Crystal  Symmetry  Case  Functional  Remark  Result
EuHgPb  P63mc  (10-10) surface, 8.6 Å film  r²SCAN  -  work function 4.19 eV
Mo2ReSe6  Cm  atomically thin sheet, 1 monolayer  WC  -  near-Fermi-level density of states (DOS, window half-width ≈ 0.2 eV) 0.503 states/eV per atom
MnSnSe4  C2/m  -  v2-sregTM  -  calculated energy gap 0.00 eV
Ba2LaNbO6  C2/m  P substituting for O (5-fold site), 1 in 24  SOGGA  -  calculated maximum gap around the Fermi energy 1.539 eV; calculated energy separation between the highest filled and lowest empty states 0.282 eV
NbW4CN4  P3m1  -  HSE  -  near-Fermi-level density of states (DOS, window half-width ≈ 0.4 eV) 0.323 states/eV per atom
Cd5HgSeTe5  P3m1  Sb substituting for Hg, 1 in 4  r²SCAN+D4  doubtful: the moment doesn't fit the electron count, so bands are partly filled on this k-mesh  total magnetic moment per cell 0.778 Bohr magnetons; largest local magnetic moment (spin contribution) 0.323 Bohr magnetons
MnFePtNi3(110) surface  P4mm  5.6 Å thick film  MACE-MPA-0 (machine-learned potential)  -  γ_surf 2.03 J m-2
In3AlGa2N5As  Cm  -  r²SCAN  -  theoretical density 6.075 g/cm³; avg. NN distance r_NN 2.054 Å; lattice parameter a 13.11 Å; cell parameter along the b axis 3.425 Å; unit cell dimension c 8.336 Å; β (conventional cell) 106.7 °
Sr2FePbO6  P21/c  neutral Fe antisite on the Pb site (FePb), 40 atoms per supercell, pure elements as reference  GGA-PBEsol  not the ground state  ΔE_f -1.16 eV
Mn4Co8Sn3Pb  Pm-3m  -  PBEsol+DMFT  -  highest long-lived on-site d-electron moment in the paramagnetic (PM) phase 3.548 Bohr magnetons; max. d-shell μ_inst 3.696 Bohr magnetons
LuCu2Si2(100) surface  I4/mmm  3.9 Å thick film  HSEsol+SOC  doubtful: it includes the strain energy of another functional's geometry  γ_surf 1.81 J m-2
CaPtAl4  Cmcm  (110) surface, 4.0 Å film  vdW-DF-cx  -  work function 3.84 eV
YFe2Ge2  I4/mmm  As atom occupying a Ge lattice site (AsGe), x_As = 10%  HSE  doubtful: the cells may be in different spin or electronic states, so their differences needn't come from the stated change  near-Fermi-level density of states (DOS, window half-width ≈ 0.4 eV) 0.315 states/eV per atom; spin polarization near the Fermi level -5.85 %; total magnetic moment per cell 14.58 Bohr magnetons; largest local magnetic moment (spin contribution) 2.457 Bohr magnetons
LaRh2PtB  P4/mmm  neutral N interstitial, 30-atom cell  GGA-PBEsol  -  near-Fermi-level density of states (DOS, window half-width ≈ 0.4 eV) 0.284 states/eV per atom
LaNbSi3  P63/mmc  neutral vacant Nb site (VNb), 30 atoms per supercell, pure elements as reference  r²SCAN  -  ΔE_f 3.25 eV
AuN2Te  P-1  -  r²SCAN+D3(BJ)  -  lattice parameter a 3.939 Å; cell parameter along the b axis 6.468 Å; unit cell dimension c 8.163 Å; theoretical density 5.704 g/cm³; avg. NN distance r_NN 1.851 Å; mean nearest-neighbour (NN) distance of tellurium for a coordination number of 3 2.633 Å
Ba2Pd6BAs  R-3m  F atom occupying a B lattice site (FB), 1-in-4 replacement  HSE  -  substitutional energy -1.74 eV
α-arsenic  -  Sn at a substitutional site (SnAs), 1-in-54 replacement  HSE06+D3(BJ)  doubtful: it includes the strain energy of another functional's geometry  substitutional energy -0.30 eV
SnGe5SeTe5  P1  -  TM  -  calculated maximum gap around the Fermi energy 0.426 eV; calculated energy separation between the highest filled and lowest empty states 0.426 eV
PtNi3Al4(100) surface  I4/mmm  10.3 Å thick film  GGA-PBEsol  -  work function 4.85 eV
Ge5Si2  Imma  neutral vacant Ge site (VGe) (site 1 of 3), silicon-rich, 28 atoms/cell  WC  doubtful: a label or description may not fit the structure that was computed  ΔE_f 2.18 eV
Ta5Nb4Pt  P4/mmm  (110) surface, 9.3 Å film  r²SCAN+SOC  -  work function 4.65 eV
ordered CuAlS0.5Te1.5  C2  Sb atom occupying a S lattice site (SbS), 1-in-4 replacement  r²SCAN  -  substitutional energy 2.24 eV
FeW3B4  Pc  -  GGA-PBEsol  -  enthalpy of formation -0.37 eV atom⁻¹
ordered Hf0.5Ti0.5Pd2Al  P-6m2  Ga atom occupying an Al lattice site (GaAl), 1-in-8 replacement  r²SCAN  -  lattice parameter a 4.238 Å; unit cell dimension c 8.385 Å; average nearest-neighbor distance at the 6-coordinate dopant site 2.564 Å; change in average atomic volume 0.006 %
BaAgBi  P63/mmc  Sb atom occupying a Bi lattice site (SbBi), 1-in-8 replacement  LDA (VWN)  -  calculated energy separation between the highest filled and lowest empty states 0.000 eV
Au3In4Sb2  P3m1  Zn atom occupying an Au lattice site (ZnAu) (next to 7 In and 1 Sb), 1-in-12 replacement  r²SCAN  -  lattice parameter a 4.663 Å; unit cell dimension c 11.78 Å; average nearest-neighbor distance at the 8-coordinate dopant site 2.829 Å; change in average atomic volume -0.201 %
Ta11Nb  Cmmm  (010) surface, 20.9 Å film  GGA-PBEsol  -  γ_surf 2.61 J m-2
Y2S2Te  Immm  -  B3LYP  -  calculated energy gap 3.03 eV
ScRh6P4  P-6  Pt atom occupying a Rh lattice site (PtRh) (11-fold site), 1-in-18 replacement  optB88-vdW  doubtful: it includes the strain energy of another functional's geometry  substitutional energy 0.51 eV
Ti4C2AsP  P-6m2  (11-20) surface, 7.8 Å film  r²SCAN+SOC  -  γ_surf 2.18 J m-2
Ca3In12Sn  P4/mmm  Cd atom occupying an In lattice site (CdIn) (site 1 of 5), 1-in-24 replacement  r²SCAN+SOC  -  near-Fermi-level density of states (DOS, window half-width ≈ 0.4 eV) 0.446 states/eV per atom